First-principles data

HfZrSi2O8 in Amm2; MACE-MPA-0 (machine-learned potential); E_f -2.78 eV atom⁻¹